Calculated properties

Crystal & Space group & System & Method & Remark & Result \\
\hline
NbW₃ & #225 & - & DFT (PBEsol) & - & cell volume per atom 16.1 Å^3/atom \\
Sn₃S₃Se₂Te & #156 & - & rVV10 & - & N(E) within ~0.2 eV of E_F 0.234 states/eV per atom; Hill shear modulus 14.46 GPa; Hill Young's modulus E_H 37.85 GPa; C11 81.28 GPa; C12 31.94 GPa; C13 18.95 GPa \\
LuInB₂O₆ & #148 & - & MACE-MPA-0 (machine-learned potential) & - & ΔH_f -2.76 eV/atom \\
NaLi₂BrI₂ & #139 & at a pressure of 4 GPa & PET-OMat-S (machine-learned potential) & - & cell volume per atom 23.7 Å^3/atom \\
GaAl₂N₃ & #119 & - & DFT (PBEsol) & - & cell volume per atom 10.8 Å^3/atom \\
MgPd₅ & #65 & (001) in-plane biaxial strain of +1.2% & DFT (r2SCAN) & - & N(E) within ~0.2 eV of E_F 0.977 states/eV per atom; E(ε) − E(0) 1.994 meV per atom; half-trace of the in-plane stress tensor (compression negative) 1.482 GPa \\
Mo₅Sn & #10 & - & DFT (PBEsol) & - & theoretical band gap 0.00 eV \\
TiNiAl₂ & #63 & - & BEEF-vdW & doubtful: the average over energy may be far from the value at the Fermi level itself, and can even change the other way & N(E) within ~0.2 eV of E_F 0.626 states/eV per atom \\
Hg₃Mn₃Se₄Te₂ & #156 & - & DFT (r2SCAN) & not the ground state & ΔH_f -0.48 eV/atom \\
AlB2-type ZrB2 & P6/mmm & +3% shear strain between [0001] and [1-100] & DFT (PBEsol) & - & lowest optical phonon frequency at Γ (imaginary shown as negative) 439.0 1/cm; electron-phonon coupling constant λ 0.115; electron MFP at 300 K 49.82 nm \\
CdI2-type SiS2 & P-3m1 & +2.25% uniaxial strain along [11-20], other dimensions held & PET-OMAD-S+D3(BJ) (machine-learned potential) & - & lowest optical phonon frequency at Γ (imaginary shown as negative) 247.2 1/cm \\
Ti₅Re₃ & #123 & - & hybrid DFT (HSE06) & - & theoretical band gap 0.00 eV \\